First-principles data

| compound | system | functional | remark | binding energy against the free atom (positive if bound) [eV] |
|---|---|---|---|---|
| Mg_1 on monolayer MoSe$_2$ | adsorbed without reacting with the surface | r2SCAN+rVV10 | this method missed its lab check | 0.42 |